{"formula": "ZrAl2Ru3", "sg": "P-3m1, trigonal", "xc": "AM05", "remark": "doubtful: it includes the strain energy of another functional's geometry", "ΔE_mix vs. Pm-3m ZrRu and Pm-3m AlRu [meV per atom]": -19.37}
{"formula": "normal spinel Al2MgO4", "xc": "r2SCAN+D3(BJ)", "calculated bandgap [eV]": 5.94}
{"formula": "YSc4AlN6", "sg": "Cm, monoclinic", "xc": "GGA-PBE", "remark": "doubtful: the gap is so narrow that the bands may be inverted", "m_e* [m₀]": 0.26}
{"formula": "ε-GaTe", "xc": "HSE06@PBE", "calculated bandgap [eV]": 0.78, "experiment": "GaTe (layered, C2/m): band gap 1.66 eV (300 K)"}
{"formula": "ordered Zr0.2Ti0.8N", "sg": "I4/m, tetragonal", "case": "(001) facet, slab thickness = 4.3 Å", "xc": "PW91", "remark": "doubtful", "D(E) averaged from about 0.2 eV below to about 0.2 eV above E_F [states/eV per atom]": 0.387}
{"formula": "beta-NiMn", "case": "(110) facet, slab thickness = 10.1 Å", "xc": "GGA-PBEsol", "magnetization M [μB/atom]": 2.16}
{"formula": "B2 CoAl", "sg": "Pm-3m", "case": "(110) surface, 10.1 Å film", "xc": "r²SCAN", "work function [eV]": 4.92}
{"formula": "hcp Lu", "case": "(0001) facet, slab thickness = 13.4 Å", "xc": "GGA-PBEsol", "D(E) averaged from about 0.2 eV below to about 0.2 eV above E_F [states/eV per atom]": 2.209}